MgZn7Se8 (F-43m), Ta on Zn's site, an ordered alloy, on the 4b site with 4 Se neighbours at a mean 2.47 Å / HSE / distance from the Ta atom to its nearest neighbour, Se (charge +3) 2.41 Å / displacement of the Ta atom from the lattice site (charge +3) 0.04 Å / distance from the Ta atom to its nearest neighbour, Se (charge +2) 2.48 Å / displacement of the Ta atom from the lattice site (charge +2) 0.03 Å / distance from the Ta atom to its nearest neighbour, Se (charge +1) 2.53 Å / displacement of the Ta atom from the lattice site (charge +1) 0.02 Å